Q: What does r2SCAN-D4//ωB97X-D3(BJ) give for the reactant-side complex (gas-phase protolysis, SiHCl$_{3}$ + N$_{2}$H$_{4}$ → SiHCl$_{2}$NHNH$_{2}$ + HCl) (S = 0) (remark: not checked against measurements)?
A: The enthalpy at 298 K relative to the separated reactants is -34.3 kJ/mol.

Q: What does PW6B95-D3(BJ)//ωB97X-D3(BJ) give for the reactant complex of the gas-phase reaction HfCp2Cl2 + SiF(OH)(OSiH3)2 → Hf(OSiF(OSiH3)2)CpCl2 + CpH (singlet; second reactant: a molecular model of a silanol beside a fluoride; surface modeled: silica) (remark: not checked against measurements)?
A: The enthalpy at 298 K relative to the separated reactants is -44.5 kJ/mol.

Task: estimate the PW6B95-D3(BJ)//ωB97X-D3(BJ) result for the post-reaction complex for the gas-phase ligand metathesis GaF$_{3}$ + SiH$_{2}$Cl$_{2}$ → GaClF$_{2}$ + SiH$_{2}$ClF (S = 0) (remark: not checked against measurements).
Answer: enthalpy at 298 K relative to the separated reactants -127.5 kJ/mol

Task: estimate the PBE0-D3(BJ)//ωB97X-D3(BJ) result for the reactant complex of the gas-phase oxidative addition Ir(acac)(CO) + SiH2Cl2 → IrH(SiHCl2)(acac)(CO) (singlet; acac: acetylacetonate) (remark: not checked against measurements).
Answer: enthalpy at 298 K relative to the separated reactants -100.9 kJ/mol

Q: What does PBE0-D3(BJ)//ωB97X-D3(BJ) give for the prereaction adduct in the vapor-phase silylation YCl$_{3}$ + SiH$_{4}$ → Y(SiH$_{3}$)Cl$_{2}$ + HCl (S = 0) (remark: not checked against measurements)?
A: The enthalpy at 298 K relative to the separated reactants is -38.0 kJ/mol.

Q: What does PBE0-D3(BJ)//ωB97X-D3(BJ) give for the reactant complex of the gas-phase ligand exchange Pt(acac)2 + AlH(CH3)2 → PtH(acac) + Al(acac)(CH3)2 (singlet; acac: acetylacetonate) (remark: not checked against measurements)?
A: The enthalpy at 298 K relative to the separated reactants is -68.4 kJ/mol.

Task: estimate the ωB97M-V//ωB97X-D3(BJ) result for the product complex of the gas-phase ligand exchange BCl3 + Al(N(CH3)2)3 → BCl2N(CH3)2 + Al(N(CH3)2)2Cl (singlet) (remark: not checked against measurements).
Answer: enthalpy at 298 K relative to the separated reactants -308.8 kJ/mol

Q: What does r2SCAN-D4//ωB97X-D3(BJ) give for the product complex (PC) for the abstraction RuF5(g) + H(g) → RuF4(g) + HF(g) (quintet) (remark: not checked against measurements)?
A: The enthalpy at 298 K relative to the separated reactants is -307.1 kJ/mol.

Q: What does PBE0-D3(BJ)//ωB97X-D3(BJ) give for the reactant complex of the gas-phase reaction MoH2Cp2 + Si(OSiH3)3 → MoHCp2 + SiH(OSiH3)3 (doublet; second reactant: a molecular model of an E′ centre, which is a threefold Si with an unpaired electron; surface modeled: silica) (remark: not checked against measurements)?
A: The enthalpy at 298 K relative to the separated reactants is -156.1 kJ/mol.

Q: What does PBE0-D3(BJ)//ωB97X-D3(BJ) give for the product complex of the gas-phase reaction Al(CH3CH(CH3)O)(CH3)2 + SiF(OSiH3)3 → Al(CH3)2F + Si(OSiH3)3(OCH(CH3)2) (singlet; second reactant: a molecular model of a fluoride; surface modeled: silica) (remark: not checked against measurements)?
A: The enthalpy at 298 K relative to the separated reactants is -125.9 kJ/mol.

Q: What does r2SCAN-D4//ωB97X-D3(BJ) (ωB97X-V for some structures) give for the reactant complex of the gas-phase oxidative addition MoCp(CO)(NO) + CH3OH → MoH(CH3O)Cp(CO)(NO) (singlet) (remark: not checked against measurements)?
A: The enthalpy at 298 K relative to the separated reactants is -108.3 kJ/mol.

Task: estimate the ωB97M-V//ωB97X-D3(BJ) result for an intermediate complex in the ligand exchange TiCl$_{4}$ + AlH$_{3}$ → TiHCl$_{3}$ + AlH$_{2}$Cl in the gas phase (singlet, both breaking and forming bonds present) (remark: not checked against measurements).
Answer: enthalpy at 298 K relative to the separated reactants -72.0 kJ/mol

Task: estimate the PBE0-D3(BJ)//ωB97X-D3(BJ) result for the product complex of the gas-phase reaction Si(CH3)3(OCH3) + Si(OH)(OSiH3)3 → Si(CH3)3(OSi(OSiH3)3) + CH3OH (singlet; second reactant: a molecular model of a lone silanol; surface modeled: silica) (remark: not checked against measurements).
Answer: enthalpy at 298 K relative to the separated reactants -56.4 kJ/mol

Task: estimate the PW6B95-D3(BJ)//ωB97X-D3(BJ) result for the pre-reaction complex of the gas-phase ligand exchange Ir(CH$_{2}$CHCH$_{2}$)(CO)$_{3}$ + AlH$_{3}$ → IrH(CO)$_{3}$ + AlH$_{2}$(CH$_{2}$CHCH$_{2}$) (S = 0) (remark: not checked against measurements).
Answer: enthalpy at 298 K relative to the separated reactants -67.0 kJ/mol

Task: estimate the PW6B95-D3(BJ)//ωB97X-D3(BJ) result for the post-reaction complex for the gas-phase ligand metathesis HfF$_{4}$ + Si$_{2}$H$_{6}$ → HfHF$_{3}$ + SiH$_{3}$SiH$_{2}$F (S = 0) (remark: not checked against measurements).
Answer: enthalpy at 298 K relative to the separated reactants 53.7 kJ/mol

Q: What does PBE0-D3(BJ)//ωB97X-D3(BJ) give for the pre-reaction adduct of HfI$_{4}$ with the OSiH$_{2}$OSiH$_{2}$ ring en route to Hf(OSiH$_{2}$OSiH$_{2}$I)I$_{3}$ in the gas phase (singlet; second reactant: a molecular model of a siloxane ring of two Si; surface modeled: silica) (remark: not checked against measurements)?
A: The enthalpy at 298 K relative to the separated reactants is -87.3 kJ/mol.

Q: What does PW6B95-D3(BJ)//ωB97X-D3(BJ) give for the reactant complex of the gas-phase protolysis GaF3 + HCl → GaClF2 + HF (singlet) (remark: not checked against measurements)?
A: The enthalpy at 298 K relative to the separated reactants is -43.1 kJ/mol.

Task: estimate the PW6B95-D3(BJ)//ωB97X-D3(BJ) result for the post-reaction complex of the abstraction SiHCl$_{3}$ + NH$_{2}$ → SiCl$_{3}$ + NH$_{3}$ in the gas phase (spin-1/2 state) (remark: not checked against measurements).
Answer: enthalpy at 298 K relative to the separated reactants -100.2 kJ/mol

Q: What does r2SCAN-D4//ωB97X-D3(BJ) give for the product complex of the gas-phase ligand exchange SiH2I2 + Al(C2H5)3 → SiHI2CH2CH3 + AlH(C2H5)2 (singlet) (remark: not checked against measurements)?
A: The enthalpy at 298 K relative to the separated reactants is -59.1 kJ/mol.

Q: What does ωB97M-V//ωB97X-D3(BJ) give for the reactant-complex minimum on the gas-phase potential energy surface for the silylation AlCl3 + Si2H6 → Al(SiH3)Cl2 + SiH3Cl (singlet) (remark: not checked against measurements)?
A: The enthalpy at 298 K relative to the separated reactants is -31.3 kJ/mol.

Task: estimate the ωB97M-V//ωB97X-D3(BJ) result for the post-reaction complex for the gas-phase ligand metathesis WF$_{6}$ + Al(CH$_{3}$)$_{2}$Cl → WClF$_{5}$ + Al(CH$_{3}$)$_{2}$F (S = 0) (remark: not checked against measurements).
Answer: enthalpy at 298 K relative to the separated reactants -35.8 kJ/mol

Task: estimate the PBE0-D3(BJ)//ωB97X-D3(BJ) result for the pre-reactive complex in the gas-phase insertion reaction of NbBr$_{5}$ with SiF$_{2}$ to give Nb(SiBrF$_{2}$)Br$_{4}$ (S = 0) (remark: not checked against measurements).
Answer: enthalpy at 298 K relative to the separated reactants -35.9 kJ/mol

Q: What does PW6B95-D3(BJ)//ωB97X-D3(BJ) give for an intermediate complex in the ligand exchange TaBr$_{5}$ + AlI$_{3}$ → TaBr$_{4}$I + AlBrI$_{2}$ in the gas phase (singlet, both breaking and forming bonds present) (remark: not checked against measurements)?
A: The enthalpy at 298 K relative to the separated reactants is -97.3 kJ/mol.

Task: estimate the r2SCAN-D4//ωB97X-D3(BJ) result for the product complex of the gas-phase reaction Ru(C2H5)Cp(CO)2 + SiCl(OSiH3)3 → RuCpCl(CO)2 + Si(OSiH3)3(CH2CH3) (singlet; second reactant: a molecular model of a chloride; surface modeled: silica) (remark: not checked against measurements).
Answer: enthalpy at 298 K relative to the separated reactants -20.6 kJ/mol